Simulation summary

We ran PBEsol on a neutral platinum vacancy in MgYPt2 (space group #225) (32-atom supercell, referenced to the pure elements) (remark: doubtful) and found that its formation energy E_f is 1.4 eV.
We ran HSE06 on a neutral oxygen vacancy (4-fold site) in BaFeS2O8 (space group #147) (36-atom supercell, referenced to the pure elements) (remark: doubtful: it includes the strain energy of another functional's geometry) and found that its formation energy E_f is 2.9 eV.
We ran PET-MAD-S 1.6 (machine-learned potential) on neutral zinc on the scandium site (8-fold site) in Sc4Zn3Al (space group #166) (32-atom supercell, referenced to the pure elements) and found that its formation energy E_f is 0.9 eV.
When neutral interstitial argon in BaPt4Pd8 (space group #12) (26-atom supercell, referenced to the pure elements) is calculated with HSE06 (remark: doubtful: it includes the strain energy of another functional's geometry), the formation energy E_f is 4.4 eV.
When neutral interstitial iron in ZnFePO5 (space group #2) (32-atom supercell, referenced to the pure elements) is calculated with HSE06 (remark: doubtful: it includes the strain energy of another functional's geometry), the formation energy E_f is -0.5 eV.
We ran r²SCAN+rVV10 on neutral interstitial sulfur in Pb4SnS5 (space group #12) (30-atom supercell, referenced to the pure elements) and found that its formation energy E_f is 1.2 eV.
We ran MACE-MPA-0 (machine-learned potential) on a neutral barium vacancy in Ba6Ga5O (space group #167) (24-atom supercell, referenced to the pure elements) and found that its formation energy E_f is 1.1 eV.
We ran r²SCAN+D3(BJ) on neutral silicon on the cadmium site (site 1 of 2) in Cd4GeSiO8 (space group #10) (28-atom supercell, referenced to the pure elements) (remark: doubtful: it includes the strain energy of another functional's geometry) and found that its formation energy E_f is 0.7 eV.
When a neutral platinum vacancy in Lu4PtCd (space group #216) (24-atom supercell, referenced to the pure elements) is calculated with SOGGA (remark: doubtful: it includes the strain energy of another functional's geometry), the formation energy E_f is 3.2 eV.
We ran LDA on a neutral potassium vacancy (site 1 of 2) in K2SrThS4 (space group #10) (48-atom supercell, referenced to the pure elements) (remark: doubtful: it includes the strain energy of another functional's geometry) and found that its formation energy E_f is 3.7 eV.
We ran PET-OMat-S (machine-learned potential) on neutral interstitial scandium in Sc2ZrS3 (space group #194) (36-atom supercell, referenced to the pure elements) and found that its formation energy E_f is 3.3 eV.
When a neutral Cd vacancy (site 5 of 6) in Cd3STe2 (space group P3m1) (48-atom cell, from the pure elements) is calculated with LDA (remark: doubtful), the formation energy E_f is 2.1 eV.